1. rhombohedral CaS2C2O6Br6 in #148: rev-vdW-DF2 me* 1.14 m0
2. rhombohedral GaIn3AlN5 in #160: DFT-PBEsol (remark: doubtful: the gap is so narrow that the bands may be inverted) me* 0.05 m0